Relaxed structures from a DFT study of interstitial O near the interface of Hf0.5Zr0.5O2/SiO2 on Si(001)

They can include metastable forms and reference structures, such as a clean host or a free molecule. Learned potentials proposed many of the starting structures, and made any amorphous part.

A periodic cell (H4Hf17O131Si122Zr16, charge -1, net moment 1 μB), relaxed in r2SCAN:
290
Lattice="10.8885 0 0 0 10.8885 0 1.0861 -0.355 38.0228" pbc="T T T"
O 2.902 2.718 0.174
Si 4.073 3.855 0.273
Si 2.081 7.047 0.338
O 8.406 8.159 0.261
Si 9.557 9.31 0.311
Si 1.648 1.707 0.427
Si 4.183 9.394 0.423
Si 7.321 6.978 0.524
Si 7.573 1.81 0.569
Si 9.262 3.576 0.622
Si 0.331 8.147 1.549
Si 2.901 0.048 1.632
Si 5.734 2.797 1.648
Si 8.543 0.042 1.742
Si 3.083 5.466 1.712
Si 5.709 8.188 1.741
Si 8.404 5.386 1.83
Si 0.169 2.751 1.873
Si 4.342 1.387 2.983
Si 9.873 6.804 3.019
Si 1.604 9.528 3.015
Si 1.625 4.16 3.076
Si 4.404 6.804 3.125
Si 7.096 9.575 3.056
Si 9.842 1.304 3.224
Si 6.991 4.108 3.166
Si 5.691 0.03 4.395
Si 2.993 2.743 4.385
Si 2.982 8.187 4.401
Si 8.47 8.171 4.379
Si 8.406 2.714 4.463
Si 0.286 5.489 4.46
Si 5.704 5.471 4.539
Si 0.319 10.833 4.507
Si 1.665 1.377 5.799
Si 7.039 1.365 5.801
Si 4.311 4.086 5.814
Si 9.792 4.099 5.794
Si 1.635 6.847 5.802
Si 7.116 6.842 5.814
Si 4.346 9.548 5.779
Si 9.794 9.5 5.813
Si 8.418 -0.002 7.133
Si 0.27 2.73 7.148
Si 3.006 0.021 7.175
Si 5.69 2.733 7.155
Si 2.97 5.472 7.156
Si 8.446 5.456 7.18
Si 0.262 8.159 7.181
Si 5.72 8.194 7.154
Si 4.364 1.386 8.543
Si 9.77 1.365 8.496
Si 1.614 4.118 8.513
Si 7.051 4.087 8.517
Si 4.349 6.814 8.512
Si 1.621 9.534 8.518
Si 7.08 9.551 8.526
Si 9.795 6.812 8.558
Si 5.741 0.03 9.889
Si 11.106 -0.018 9.854
Si 8.396 2.71 9.872
Si 3.001 2.786 9.863
Si 5.698 5.448 9.885
Si 11.144 5.444 9.907
Si 2.999 8.183 9.876
Si 8.417 8.18 9.903
Si 1.605 1.384 11.105
Si 9.728 4.086 11.223
Si 1.629 6.824 11.239
Si 7.034 6.819 11.25
Si 4.395 9.545 11.218
Si 7.072 1.365 11.31
Si 4.362 4.11 11.3
Si 9.753 9.541 11.294
Si 3.007 0.087 12.435
Si 11.1 2.658 12.467
Si 3.005 5.52 12.632
Si 8.378 5.459 12.606
Si 11.153 8.173 12.607
Si 8.371 -0.034 12.722
Si 5.721 2.733 12.687
Si 5.717 8.19 12.65
Si 1.568 4.047 13.743
Si 1.704 9.61 13.781
Si 4.319 1.318 13.963
Si 9.816 1.33 13.965
Si 9.769 6.815 13.96
Si 7.046 4.126 14.069
Si 4.286 6.937 14.069
Si 7.035 9.488 14.177
Si 2.66 2.521 15.1
Si 10.973 5.186 15.108
Si 0.588 0.185 15.199
Si 8.757 2.968 15.238
Si 5.872 5.781 15.337
Si 3.312 8.786 15.267
Si 5.134 10.407 15.274
Si 8.271 7.853 15.479
O 1.603 1.39 15.629
O 9.882 4.083 15.71
O 7.091 6.77 15.794
H 0.881 5.818 16.182
O 3.077 3.324 16.445
O 8.202 2.195 16.567
O 11.233 10.261 16.603
H 5.419 -0.048 16.672
O 5.088 5.451 16.726
O 2.526 8.677 16.733
O 8.947 8.134 16.951
Si 1.315 9.382 17.589
O 6.488 3.621 17.852
Si 7.851 2.765 18.048
Si 2.592 3.394 17.992
O 10.039 5.942 17.977
O 1.068 3.997 18.081
Si 5.308 4.693 18.133
Si 9.802 7.532 18.209
O 11.249 8.258 18.252
O 9.223 3.513 18.532
O 2.666 1.922 18.626
O 3.829 4.235 18.653
Si 10.507 4.532 18.657
O 1.986 10.285 18.748
O 7.38 1.598 19.034
O 5.934 5.626 19.289
Si 2.067 0.785 19.599
O 8.994 7.774 19.615
O 11.44 1.28 19.935
O 6.601 10.149 20.009
O 10.747 4.808 20.218
Si 7.483 0.61 20.305
O 9.085 0.312 20.417
Si 6.361 5.275 20.818
O 2.925 0.625 20.946
Si 10.34 1.065 21.078
O 7.813 4.628 21.076
Si 9.191 8.06 21.211
O 5.265 4.232 21.441
Hf 5.963 8.888 21.369
O 6.346 6.758 21.492
O 10.389 9.014 21.511
O 7.061 1.247 21.712
O 3.233 5.814 21.659
Zr 9.718 4.523 21.835
O 9.988 2.462 21.894
O 4.104 8.297 21.871
O 7.86 8.659 22.035
O 9.329 6.665 22.079
O 2.848 3.191 22.198
Si 3.872 4.428 22.21
O 1.521 7.735 22.16
O 10.939 0.315 22.383
Si 2.992 7.238 22.377
O 5.322 10.367 22.623
Hf 3.17 1.105 22.87
Zr 11.539 9.267 23.137
O 11.288 4.833 23.166
Zr 7.579 6.712 23.347
O 2.536 10.019 23.343
Hf 6.52 0.915 23.614
O 4.886 2.036 23.641
O 1.552 1.851 23.743
O 6.443 5.097 23.795
O 3.806 4.69 23.855
O 8.838 4.905 23.935
Hf 10.394 1.585 23.99
O 8.368 2.017 24.041
O 5.85 7.69 24.041
O 3.311 7.262 24.052
Hf 1.85 3.852 24.201
Zr 4.389 9.265 24.183
O 11.439 7.842 24.687
O 10.584 -0.22 24.793
Zr 10.398 6.026 24.797
O 8.708 7.479 24.838
O 6.232 10.174 24.92
Zr 7.476 3.663 25.024
Hf 5.011 5.994 24.982
O 3.712 0.385 25.145
O 10.963 3.12 25.289
O 1.372 5.494 25.504
O 6.537 1.705 25.629
O 2.685 3.034 25.909
O 5.568 4.098 25.874
Zr 4.553 2.272 26.032
Hf 2.106 7.345 26.028
O 3.67 8.77 26.079
O 6.677 6.274 26.327
O 3.731 6.063 26.523
O 8.59 9.728 26.595
O 9.749 5.991 26.67
Hf 8.258 7.578 26.849
Hf 10.473 10.464 26.843
Zr 6.761 10.605 26.83
O 1.431 0.801 26.911
O 7.97 3.742 26.935
O 1.198 9.121 26.913
Zr 2.972 10.456 26.983
O 9.904 1.499 27.1
Hf 0.881 2.731 27.188
O 4.746 0.685 27.452
O 6.464 8.742 27.624
Zr 6.433 4.858 27.872
O 4.956 3.287 28.129
O 1.823 6.877 28.07
O 9.878 7.897 28.142
O 7.314 1.071 28.255
O 2.278 3.679 28.339
O 10.366 3.934 28.286
Hf 8.84 2.507 28.477
Zr 3.222 5.483 28.501
O 7.932 6.149 28.586
Hf 9.873 5.858 28.861
O 5.14 6.258 28.892
O 2.713 9.665 28.948
O 10.544 10.336 28.922
Zr 11.632 8.512 29.065
Zr 5.61 1.725 29.304
O 0.852 1.847 29.411
O 7.214 3.452 29.455
Hf 5.765 8.21 29.47
O 5.424 10.405 29.758
O 3.688 1.439 29.939
O 11.034 6.91 30.198
Hf 2.296 2.907 30.279
O 9.2 1.888 30.355
O 2.779 5.015 30.363
O 7.401 8.214 30.431
Hf 3.598 10.28 30.597
Zr 10.843 0.489 30.676
O 9.416 4.693 30.831
O 4.384 8.386 30.905
O 11.709 9.372 30.965
O 5.741 2.54 31.306
Zr 7.798 3.288 31.497
O 0.919 3.68 31.641
O 1.934 0.811 31.702
Si 10.48 4.512 32.033
Si 7.721 8.442 32
O 3.355 3.302 32.164
O 6.992 4.933 32.269
O 4.362 5.911 32.258
O 9.179 7.922 32.313
Hf 11.172 7.9 32.278
O 9.851 0.162 32.404
O 2.264 7.263 32.357
O 7.443 9.989 32.379
Zr 2.393 5.204 32.482
Si 4.731 2.599 32.594
O 7.73 1.737 32.726
O 11.111 5.829 32.699
O 3.264 9.771 32.703
O 6.567 7.583 32.815
Si 8.364 0.287 33.013
O 4.258 1.088 32.978
Hf 4.104 7.758 33.038
Si 2.772 0.384 33.064
O 9.746 3.612 33.203
Si 6.586 6.002 33.398
O 5.379 3.303 33.912
O 11.267 8.788 34.063
O 5.166 6.128 34.169
O 1.999 0.663 34.43
O 2.407 5.28 34.467
O 7.711 5.818 34.529
O 8.255 0.12 34.642
Si 10.07 3.433 34.834
O 3.304 7.76 34.879
O 11.557 2.774 35.143
O 8.823 2.577 35.392
Si 5.113 2.821 35.448
Si 2 1.863 35.526
O 3.5 2.508 35.451
O 9.957 4.904 35.494
Si 2.485 6.515 35.51
O 9.431 7.537 35.467
Si 10.9 8.241 35.519
O 6.233 1.629 35.637
Si 8.815 6.064 35.644
Si 7.841 1.302 35.658
O 11.904 7.057 35.954
O 5.44 3.832 36.699
O 10.924 9.333 36.761
O 1.915 1.212 37.019
O 2.983 5.909 36.953
O 8.072 5.96 37.094
O 8.204 0.812 37.154
H 5.922 9.626 37.247
H 10.872 3.632 37.331
O 4.187 7.908 37.974

A periodic cell (H4Hf17O131Si122Zr16), relaxed in r2SCAN:
290
Lattice="10.8885 0 0 0 10.8885 0 1.0861 -0.355 38.0228" pbc="T T T"
O 2.893 2.732 0.238
Si 4.063 3.866 0.253
Si 2.076 7.036 0.297
O 8.409 8.17 0.313
Si 9.562 9.315 0.295
Si 1.641 1.707 0.413
Si 4.18 9.398 0.391
Si 7.574 1.818 0.533
Si 7.322 6.976 0.481
Si 9.272 3.581 0.597
Si 2.906 0.048 1.633
Si 0.335 8.14 1.564
Si 8.535 0.051 1.745
Si 5.736 2.8 1.655
Si 3.074 5.471 1.727
Si 5.707 8.191 1.726
Si 8.406 5.381 1.819
Si 0.159 2.751 1.881
Si 4.341 1.39 2.974
Si 9.866 6.8 3.006
Si 1.606 9.53 3.01
Si 7.092 9.573 3.04
Si 1.62 4.157 3.068
Si 4.401 6.814 3.113
Si 9.832 1.307 3.225
Si 6.992 4.114 3.159
Si 5.691 0.032 4.399
Si 2.991 2.741 4.394
Si 2.981 8.193 4.412
Si 8.466 8.17 4.384
Si 8.401 2.721 4.476
Si 0.277 5.485 4.466
Si 5.699 5.474 4.54
Si 0.315 10.832 4.511
Si 1.658 1.376 5.799
Si 7.035 1.365 5.801
Si 4.309 4.088 5.812
Si 9.788 4.101 5.801
Si 1.631 6.845 5.798
Si 7.109 6.842 5.811
Si 9.791 9.499 5.811
Si 4.345 9.553 5.78
Si 8.415 -0.003 7.143
Si 3.001 0.022 7.185
Si 0.266 2.729 7.161
Si 5.686 2.733 7.166
Si 2.966 5.47 7.165
Si 8.438 5.457 7.191
Si 0.258 8.158 7.189
Si 5.717 8.195 7.164
Si 4.357 1.387 8.548
Si 9.765 1.363 8.502
Si 1.61 4.116 8.519
Si 7.046 4.087 8.522
Si 4.345 6.814 8.515
Si 1.617 9.533 8.52
Si 7.076 9.549 8.53
Si 9.789 6.813 8.562
Si 5.735 0.03 9.9
Si 11.101 -0.021 9.866
Si 8.391 2.708 9.887
Si 2.995 2.784 9.878
Si 5.692 5.447 9.898
Si 11.139 5.443 9.917
Si 2.994 8.182 9.887
Si 8.411 8.178 9.916
Si 1.6 1.381 11.113
Si 9.723 4.086 11.229
Si 1.624 6.823 11.244
Si 4.392 9.541 11.224
Si 7.064 1.363 11.319
Si 4.357 4.108 11.309
Si 7.029 6.817 11.258
Si 9.746 9.539 11.302
Si 3.002 0.084 12.452
Si 11.094 2.655 12.485
Si 2.997 5.519 12.644
Si 8.372 5.454 12.624
Si 11.146 8.168 12.619
Si 8.363 -0.038 12.735
Si 5.714 2.731 12.703
Si 5.712 8.188 12.666
Si 1.561 4.049 13.751
Si 1.699 9.602 13.786
Si 4.314 1.315 13.976
Si 9.809 1.323 13.972
Si 9.765 6.811 13.969
Si 7.04 4.122 14.079
Si 4.277 6.937 14.076
Si 7.029 9.485 14.188
Si 2.651 2.524 15.118
Si 10.971 5.184 15.131
Si 0.58 0.174 15.216
Si 8.747 2.957 15.261
Si 3.303 8.784 15.286
Si 5.131 10.41 15.294
Si 5.859 5.776 15.359
Si 8.269 7.849 15.498
O 1.592 1.386 15.614
O 9.877 4.075 15.697
O 7.085 6.766 15.78
H 0.885 5.819 16.195
O 3.061 3.328 16.452
O 8.188 2.18 16.571
O 11.229 10.244 16.604
H 5.425 -0.044 16.687
O 5.07 5.453 16.733
O 2.514 8.666 16.735
O 8.947 8.131 16.954
Si 1.308 9.372 17.612
O 6.475 3.619 17.818
Si 2.576 3.39 18.011
O 10.028 5.931 17.957
Si 7.831 2.759 18.063
O 1.052 3.994 18.071
Si 5.3 4.687 18.147
Si 9.793 7.517 18.226
O 11.243 8.24 18.249
O 9.21 3.508 18.512
O 2.651 1.91 18.615
O 3.818 4.231 18.654
Si 10.492 4.528 18.67
O 1.988 10.282 18.744
O 7.345 1.597 19.035
O 5.939 5.619 19.285
Si 2.063 0.78 19.614
O 8.978 7.762 19.612
O 11.434 1.266 19.933
O 6.589 10.138 20.002
O 10.736 4.814 20.217
Si 7.47 0.596 20.306
O 9.077 0.315 20.38
Si 6.366 5.274 20.825
O 2.93 0.62 20.945
Si 10.323 1.059 21.073
O 7.813 4.612 21.052
Si 9.185 8.059 21.214
O 5.263 4.231 21.431
Hf 5.954 8.888 21.386
O 6.358 6.759 21.483
O 10.396 9.005 21.478
O 3.227 5.806 21.646
O 7.065 1.23 21.714
O 4.095 8.287 21.82
O 9.978 2.46 21.875
Zr 9.708 4.517 21.851
O 7.864 8.667 22.037
O 9.319 6.661 22.072
O 1.516 7.728 22.145
O 2.853 3.183 22.191
Si 3.871 4.425 22.207
O 10.903 0.302 22.38
Si 2.99 7.235 22.359
O 5.302 10.372 22.625
Hf 3.174 1.099 22.882
Zr 11.533 9.257 23.127
O 11.283 4.828 23.157
O 2.526 10.011 23.33
Zr 7.579 6.721 23.356
Hf 6.517 0.912 23.623
O 4.888 2.04 23.641
O 1.54 1.844 23.724
O 3.803 4.692 23.847
O 6.441 5.101 23.784
O 8.835 4.904 23.926
Hf 10.386 1.575 23.994
O 8.363 2.019 24.035
O 3.314 7.269 24.032
O 5.845 7.701 24.019
Hf 1.847 3.846 24.192
Zr 4.377 9.272 24.192
O 11.435 7.834 24.673
O 10.581 -0.227 24.792
Zr 10.396 6.017 24.801
O 8.713 7.481 24.837
O 6.227 10.173 24.922
Zr 7.469 3.662 25.025
Hf 5.008 5.997 24.972
O 3.706 0.378 25.127
O 10.96 3.118 25.281
O 1.372 5.488 25.494
O 6.535 1.705 25.627
O 2.683 3.024 25.887
O 5.562 4.1 25.867
Zr 4.552 2.275 26.036
Hf 2.099 7.343 26.02
O 3.663 8.767 26.076
O 6.68 6.269 26.312
O 3.725 6.065 26.505
O 8.583 9.726 26.596
O 9.746 5.982 26.669
Hf 8.254 7.578 26.849
Hf 10.465 10.462 26.844
Zr 6.753 10.598 26.837
O 1.426 0.799 26.906
O 7.968 3.738 26.931
O 1.19 9.119 26.902
Zr 2.964 10.453 26.984
O 9.898 1.499 27.098
Hf 0.874 2.727 27.182
O 4.739 0.677 27.442
O 6.456 8.73 27.612
Zr 6.431 4.854 27.869
O 4.962 3.271 28.119
O 1.81 6.865 28.052
O 9.878 7.892 28.133
O 7.309 1.068 28.254
O 2.294 3.65 28.315
O 10.364 3.932 28.294
Hf 8.835 2.502 28.483
Zr 3.214 5.471 28.478
O 7.927 6.151 28.584
Hf 9.871 5.86 28.861
O 5.132 6.243 28.88
O 2.715 9.643 28.932
O 10.539 10.331 28.921
Zr 11.634 8.512 29.054
Zr 5.601 1.709 29.307
O 0.846 1.837 29.405
O 7.213 3.461 29.456
Hf 5.776 8.198 29.467
O 5.418 10.393 29.741
O 3.684 1.424 29.942
O 11.032 6.921 30.198
Hf 2.285 2.904 30.271
O 2.713 5.012 30.32
O 9.191 1.881 30.358
O 7.437 8.259 30.393
Hf 3.593 10.251 30.592
Zr 10.846 0.491 30.674
O 9.406 4.699 30.852
O 4.4 8.375 30.902
O 11.737 9.382 30.951
O 5.749 2.522 31.311
Zr 7.785 3.317 31.498
O 0.91 3.67 31.634
O 1.942 0.809 31.714
Si 10.493 4.52 32.037
Si 7.743 8.473 31.967
O 3.361 3.311 32.126
O 4.31 5.912 32.245
O 6.947 4.922 32.302
Hf 11.198 7.907 32.262
O 9.202 7.978 32.308
O 9.866 0.182 32.416
Zr 2.435 5.245 32.44
O 2.268 7.302 32.392
O 7.448 10.019 32.363
Si 4.727 2.617 32.583
O 11.11 5.846 32.693
O 3.312 9.78 32.702
O 7.748 1.773 32.76
O 6.598 7.585 32.752
Si 8.373 0.31 33
O 4.259 1.126 33.035
Si 2.795 0.379 33.063
Hf 4.174 7.709 33.054
O 9.771 3.629 33.23
Si 6.609 6.036 33.429
O 5.352 3.346 33.909
O 11.293 8.797 34.071
O 5.305 6.282 34.321
O 2.017 0.649 34.441
O 7.856 5.825 34.441
O 2.392 5.258 34.467
O 8.264 0.132 34.639
Si 10.097 3.444 34.839
O 3.301 7.757 34.89
O 11.568 2.763 35.176
O 8.851 2.595 35.432
Si 5.111 2.839 35.425
Si 2.011 1.854 35.514
O 3.508 2.504 35.503
O 10.013 4.902 35.546
Si 2.494 6.5 35.479
O 9.473 7.555 35.527
Si 10.946 8.246 35.514
Si 7.85 1.326 35.629
O 6.246 1.668 35.637
Si 8.875 6.071 35.616
O 1.05 7.073 36.006
O 5.432 3.841 36.705
O 10.953 9.348 36.774
O 2.995 5.877 36.945
O 1.916 1.204 37.026
O 8.184 0.815 37.145
O 8.085 5.965 37.064
H 5.908 9.629 37.213
H 10.924 3.657 37.332
O 4.171 7.913 37.993

A periodic cell (H4Hf17O131Si122Zr16, charge -2), relaxed in r2SCAN:
290
Lattice="10.8885 0 0 0 10.8885 0 1.0861 -0.355 38.0228" pbc="T T T"
O 2.897 2.712 0.213
Si 4.063 3.854 0.282
Si 2.061 7.027 0.327
O 8.396 8.168 0.284
Si 9.558 9.31 0.327
Si 1.642 1.697 0.431
Si 4.163 9.382 0.411
Si 7.311 6.974 0.482
Si 7.565 1.808 0.561
Si 9.26 3.565 0.624
Si 2.893 0.037 1.633
Si 0.322 8.131 1.555
Si 8.53 0.04 1.744
Si 5.727 2.791 1.65
Si 3.068 5.461 1.718
Si 5.698 8.175 1.72
Si 8.388 5.382 1.809
Si 0.159 2.738 1.881
Si 4.333 1.378 2.982
Si 9.854 6.792 3.014
Si 1.594 9.516 3.016
Si 7.08 9.564 3.046
Si 1.613 4.152 3.079
Si 4.394 6.8 3.119
Si 9.828 1.297 3.23
Si 6.984 4.106 3.161
Si 5.679 0.019 4.392
Si 2.982 2.734 4.385
Si 2.974 8.18 4.401
Si 8.455 8.162 4.374
Si 8.394 2.712 4.464
Si 0.269 5.48 4.459
Si 5.694 5.466 4.535
Si 0.307 10.823 4.507
Si 1.654 1.368 5.799
Si 7.027 1.356 5.797
Si 4.301 4.079 5.811
Si 9.78 4.092 5.798
Si 1.622 6.838 5.798
Si 7.104 6.834 5.813
Si 4.335 9.54 5.781
Si 9.781 9.49 5.811
Si 8.407 -0.01 7.131
Si 0.259 2.72 7.149
Si 2.993 0.013 7.176
Si 5.678 2.724 7.154
Si 8.433 5.449 7.181
Si 2.958 5.463 7.153
Si 0.25 8.149 7.179
Si 5.709 8.186 7.154
Si 4.352 1.378 8.543
Si 9.758 1.355 8.496
Si 1.603 4.109 8.513
Si 7.038 4.078 8.516
Si 4.337 6.805 8.511
Si 1.609 9.524 8.517
Si 7.069 9.542 8.526
Si 9.784 6.804 8.558
Si 5.729 0.022 9.889
Si 11.094 -0.028 9.854
Si 8.385 2.701 9.872
Si 2.989 2.777 9.864
Si 5.685 5.439 9.885
Si 11.132 5.434 9.907
Si 2.986 8.174 9.876
Si 8.405 8.171 9.904
Si 1.593 1.375 11.106
Si 9.716 4.076 11.224
Si 1.618 6.814 11.24
Si 4.383 9.536 11.218
Si 7.06 1.356 11.311
Si 4.351 4.101 11.301
Si 7.022 6.809 11.25
Si 9.741 9.531 11.295
Si 2.995 0.078 12.436
Si 11.088 2.648 12.47
Si 8.365 5.447 12.607
Si 2.993 5.511 12.633
Si 11.141 8.162 12.608
Si 8.359 -0.044 12.723
Si 5.709 2.724 12.689
Si 5.706 8.18 12.651
Si 1.557 4.038 13.745
Si 1.693 9.6 13.782
Si 4.307 1.308 13.964
Si 9.804 1.319 13.968
Si 9.758 6.804 13.96
Si 7.035 4.115 14.072
Si 4.276 6.927 14.071
Si 7.025 9.476 14.177
Si 2.649 2.512 15.104
Si 10.962 5.175 15.11
Si 0.576 0.173 15.201
Si 8.742 2.955 15.243
Si 5.859 5.77 15.342
Si 3.301 8.777 15.268
Si 5.124 10.398 15.274
Si 8.262 7.841 15.481
O 1.591 1.38 15.623
O 9.87 4.071 15.704
O 7.08 6.76 15.79
H 0.871 5.809 16.181
O 3.064 3.312 16.448
O 8.19 2.18 16.569
O 11.224 10.249 16.603
H 5.41 -0.056 16.672
O 5.075 5.441 16.727
O 2.517 8.67 16.732
O 8.942 8.123 16.947
Si 1.307 9.374 17.596
O 6.481 3.615 17.839
Si 2.581 3.382 17.999
O 10.029 5.929 17.97
Si 7.839 2.753 18.055
O 1.058 3.989 18.077
Si 5.301 4.684 18.139
Si 9.793 7.518 18.212
O 11.243 8.242 18.243
O 9.216 3.5 18.521
O 2.651 1.908 18.624
O 3.822 4.222 18.651
Si 10.497 4.522 18.665
O 1.979 10.277 18.748
O 7.358 1.588 19.034
O 5.93 5.619 19.286
Si 2.06 0.774 19.612
O 8.984 7.767 19.609
O 11.433 1.264 19.942
O 6.589 10.136 20.01
O 10.738 4.802 20.218
Si 7.473 0.595 20.308
O 9.078 0.306 20.395
Si 6.364 5.273 20.82
O 2.925 0.617 20.949
Si 10.324 1.056 21.082
O 7.811 4.611 21.052
Si 9.187 8.056 21.209
O 5.262 4.233 21.435
Hf 5.953 8.885 21.391
O 6.36 6.756 21.484
O 10.395 9.002 21.489
O 3.224 5.806 21.648
O 7.064 1.232 21.715
Zr 9.709 4.514 21.848
O 4.091 8.284 21.788
O 9.976 2.457 21.883
O 7.867 8.663 22.037
O 9.319 6.657 22.067
O 1.516 7.729 22.148
O 2.852 3.185 22.196
Si 3.87 4.427 22.21
O 10.903 0.3 22.389
Si 2.993 7.241 22.354
O 5.302 10.37 22.629
Hf 3.176 1.099 22.884
Zr 11.534 9.256 23.135
O 11.28 4.823 23.159
O 2.53 10.008 23.334
Zr 7.582 6.721 23.355
Hf 6.516 0.915 23.625
O 4.889 2.041 23.629
O 1.54 1.842 23.724
O 3.803 4.698 23.849
O 6.441 5.104 23.783
O 8.834 4.904 23.928
Hf 10.388 1.573 24.007
O 8.364 2.016 24.04
O 3.322 7.279 24.026
O 5.848 7.708 24.012
Hf 1.848 3.844 24.196
Zr 4.38 9.282 24.207
O 11.435 7.833 24.675
O 10.58 -0.23 24.799
Zr 10.394 6.015 24.806
O 8.715 7.482 24.838
O 6.235 10.177 24.926
Zr 7.467 3.664 25.029
Hf 5.012 6.003 24.974
O 3.716 0.376 25.127
O 10.965 3.116 25.288
O 1.374 5.489 25.491
O 6.53 1.712 25.626
O 2.69 3.02 25.88
O 5.56 4.104 25.868
Hf 2.102 7.343 26.024
Zr 4.555 2.28 26.06
O 3.666 8.767 26.082
O 6.683 6.271 26.309
O 3.725 6.068 26.499
O 8.581 9.728 26.604
O 9.746 5.981 26.67
Zr 6.749 10.602 26.848
O 1.43 0.797 26.899
O 7.973 3.742 26.927
Hf 8.255 7.58 26.857
O 1.193 9.119 26.902
Hf 10.464 10.46 26.861
Zr 2.964 10.45 26.998
O 9.9 1.498 27.105
Hf 0.88 2.723 27.201
O 4.744 0.668 27.446
O 6.443 8.732 27.605
Zr 6.438 4.85 27.876
O 1.82 6.872 28.047
O 4.982 3.256 28.115
O 9.882 7.894 28.13
O 7.312 1.075 28.257
O 2.317 3.639 28.303
O 10.372 3.938 28.298
Hf 8.84 2.503 28.501
Zr 3.216 5.472 28.488
O 7.926 6.163 28.584
Hf 9.874 5.863 28.876
O 5.138 6.235 28.878
O 2.72 9.646 28.932
O 10.544 10.331 28.926
Zr 11.639 8.511 29.067
Zr 5.605 1.701 29.337
O 0.857 1.835 29.388
O 7.228 3.48 29.461
Hf 5.785 8.2 29.475
O 5.429 10.406 29.75
O 3.688 1.426 29.939
O 11.048 6.917 30.182
Hf 2.282 2.914 30.283
O 2.679 5.012 30.301
O 9.21 1.878 30.354
O 7.47 8.317 30.351
Hf 3.598 10.244 30.608
Zr 10.861 0.498 30.686
O 9.407 4.717 30.855
O 4.406 8.378 30.886
O 11.754 9.391 30.953
O 5.751 2.544 31.316
Zr 7.781 3.359 31.525
O 11.785 3.663 31.623
O 1.953 0.817 31.715
Si 7.775 8.501 31.933
Si 10.502 4.536 32.044
O 3.364 3.316 32.111
O 4.291 5.914 32.249
O 6.927 4.934 32.329
Hf 11.235 7.93 32.308
O 9.237 8.017 32.261
O 7.47 10.042 32.348
O 9.882 0.208 32.422
Zr 2.471 5.277 32.449
O 2.277 7.332 32.414
Si 4.728 2.642 32.596
O 7.756 1.791 32.746
O 11.111 5.868 32.684
O 6.639 7.587 32.68
O 3.335 9.795 32.7
Si 8.384 0.332 33.004
O 4.271 1.144 33.032
Si 2.812 0.389 33.07
Hf 4.225 7.675 33.104
O 9.774 3.65 33.234
Si 6.647 6.081 33.462
O 5.341 3.372 33.923
O 11.294 8.831 34.095
O 2.026 0.654 34.44
O 7.95 5.829 34.387
O 5.407 6.426 34.386
O 2.386 5.258 34.475
O 8.268 0.155 34.636
Si 10.106 3.458 34.85
O 3.289 7.747 34.895
O 11.571 2.758 35.167
O 8.848 2.613 35.421
Si 5.11 2.853 35.445
Si 2.014 1.853 35.528
O 3.508 2.508 35.493
Si 2.487 6.493 35.501
O 9.479 7.576 35.519
Si 10.95 8.27 35.544
Si 7.854 1.341 35.643
O 6.25 1.678 35.62
O 10.041 4.913 35.559
Si 8.9 6.084 35.623
O 1.041 7.077 36.003
O 5.433 3.84 36.722
O 10.958 9.359 36.799
O 1.919 1.198 37.028
O 2.974 5.872 36.962
O 8.083 5.973 37.045
O 8.192 0.828 37.146
H 5.894 9.619 37.236
H 10.894 3.616 37.343
O 4.154 7.904 37.989
